Simulation summary

Q: What does BEEF-vdW give for the (10-10) surface of SrLa2Cu6 (space group P6/mmm) (6.4 Å film)?
A: The electron work function is 3.46 eV.